Cd3Zn3SeTe5 (P3m1), +1% uniaxial strain along [0001] by PBEsol (remark: without LO-TO splitting) -> highest-frequency Γ mode without LO–TO splitting 214 cm⁻¹
AuSbS$_{2}$ (Pm, monoclinic) by BEEF-vdW -> CBM effective mass 0.38 m0